Simulation summary

IrSi (P2₁3) by vdW-DF-C09 -> heat of formation -0.65 eV atom⁻¹ [experimental value: IrSi (Pnma): formation enthalpy -133.89 kJ/mol]
CeAsS (P4/nmm) by DFT-PBE -> heat of formation -1.56 eV atom⁻¹
VMoS2Te2 (P-6m2) by PBE+D3(BJ) -> heat of formation -0.60 eV atom⁻¹
Hf₂BiNaO₆ (P4/mmm) by DFT-PBEsol (remark: doubtful) -> heat of formation -2.68 eV atom⁻¹
Cu₂OSe (C2) by DFT-r2SCAN (remark: doubtful: it includes the strain energy of another functional's geometry) -> heat of formation -0.33 eV atom⁻¹
GeSb₂Se₄ (I4̄m2) by DFT-PBEsol -> heat of formation -0.18 eV atom⁻¹
ZnSiS₃, nanosheet by DFT-r2SCAN -> heat of formation -0.51 eV atom⁻¹
cubic Y2O3 (Ia-3) by DFT-PBEsol -> heat of formation -3.66 eV atom⁻¹ [experimental value: formation enthalpy -1905.3 kJ/mol (298 K)]
Al₆TaTi (Cmmm) by DFT-r2SCAN (remark: doubtful: it includes the strain energy of another functional's geometry) -> heat of formation -0.41 eV atom⁻¹
In₃Y₂Ag₃ (P6̄m2) by DFT (LDA) (remark: doubtful: it includes the strain energy of another functional's geometry) -> heat of formation -0.08 eV atom⁻¹
AlCrB₃ (Cm) by DFT-PBEsol -> heat of formation -0.12 eV atom⁻¹
AuInSn2 (P4mm) by PET-OMAD-S (machine-learned potential) -> heat of formation -0.06 eV atom⁻¹
ZrSiGe₂ (P3m1) by optB88-vdW (remark: doubtful: it includes the strain energy of another functional's geometry) -> heat of formation -0.06 eV atom⁻¹
In₃AgO₂ (R3̄m) by DFT-PBEsol -> heat of formation -0.32 eV atom⁻¹
Sc2GaBiO6 (Cm) by DFT-PBEsol -> heat of formation -2.54 eV atom⁻¹
TiHf2NbO8 (Cmmm) by MACE-MPA-0 (machine-learned potential) -> heat of formation -3.28 eV atom⁻¹